According to HSE06, Pd$_{25}$Nb$_{9}$Ge$_{2}$ (C2) (large pair separation) has a D(E) averaged from about 0.4 eV below to about 0.4 eV above E$_{F}$ of 0.454 states/eV per atom.
According to r2SCAN, S substituting for Se in ZrGaSe (P4/nmm) (1 in 8) has a ΔE$_{sub}$ of -0.43 eV.
At the PET-MAD-S 1.6 (machine-learned potential) level, substitutional gallium on the boron site in Ru$_{2}$Y$_{2}$BSi$_{2}$ (C2/m) (1 in every 4 substituted) shows a ΔE$_{sub}$ of 1.52 eV.
At the HSE06 level, substitutional potassium on the barium site in La$_{2}$BaS$_{4}$ (I-42d) (1 in every 4 substituted) (remark: doubtful) shows a M$_{tot}$ per cell of 1 Bohr magnetons.
According to r2SCAN, Pb substituting for Ir in LaIr2B2N (I4/mmm) (1 in 10) has an a of 3.888 Å, a c-axis length of 10.46 Å, a ⟨d⟩ from the doped site to its 4 NNs of 2.531 Å and a relative change in volume per atom of 2.990 %.
At the HSE06 level, substitutional molybdenum on the niobium site in AlNbZrC (P6$_{3}$mc) (1 in every 8 substituted) shows a ΔE$_{sub}$ of 1.03 eV.
At the r2SCAN+rVV10 level, a neutral arsenic-site vacancy (next to 3 Rh and 6 Zr) in RhZrAs (P31m) (27-atom simulation cell) (remark: doubtful: the average over energy may be far from the value at the Fermi level itself, and can even change the other way) shows a D(E) averaged from about 0.4 eV below to about 0.4 eV above E$_{F}$ of 0.606 states/eV per atom.
According to r2SCAN, GaAlCa$_{2}$As$_{2}$O$_{2}$ (Cm) has a ΔH$_{f}$ of -1.94 eV/atom.